Computed values

| Compound | Symmetry | Case | experimental value | Theory | Remark | m_e* [mₑ] |
|---|---|---|---|---|---|---|
| SnBrI | - | sheet | - | GGA-PBEsol | - | 0.28 |
| tetragonal WO3 | P4/ncc | - | WO3 (P21/c): electron mass = 0.9 m_e (298 K, approximate value) | GGA-PBE | doubtful | 0.26 |
| W2S3Se | P3m1 | - | - | GFN1-xTB (tight binding) | - | 0.60 |
| Pb2TiSnO6 | P4mm | - | - | GGA-PBEsol | doubtful | 0.77 |
| InLuO3 | R32 | on the lattice of GaLuO3 | - | GGA-PBEsol | - | 0.30 |
| GaB5N3P3 | Amm2 | - | - | DFT-LDA | - | 0.14 |
| cubic Sc2O3 | Ia-3 | +2.25% shear strain between [001] and [110] | - | GGA-PBE | - | 1.15 |
| Ge3Si5 | Cm | - | - | GFN1-xTB (tight binding) | doubtful: the gap is so narrow that the bands may be inverted | 0.26 |
| Mg2NCl | R-3m | shear strain of +3% between the [11-20] and [1-100] directions | - | GGA-PBEsol | - | 0.24 |
| tetragonal spinel LiZnNbO4 | - | uniaxial [001] strain of +1.6% | - | vdW-DF-cx | - | 0.93 |
| HfSi3O8 | C2/m | on the lattice of GeSi3O8 | - | GGA-PBE | - | 0.88 |
| CaZn3O4 | Pmm2 | - | - | GGA-PBEsol | doubtful: it relaxed to a cell whose proportions differ from the given one's by over 8% | 0.24 |
| BaPbHf2O6 | Pmm2 | - | - | r2SCAN+rVV10 | - | 0.88 |
| Sc5AlN6 | C2/m | - | - | r²SCAN | doubtful | 0.28 |
| Al2GaBAs4 | P-42m | (001) biaxial strain, ε = +2.4% | - | r2SCAN+rVV10 | - | 0.21 |
| fluorite TiO2 | - | - | TiO2 (anatase, I41/amd): electron mass = 1 m_e (approximate) | AM05 | doubtful: the pseudopotential, basis or grid may have caused an error | 0.54 |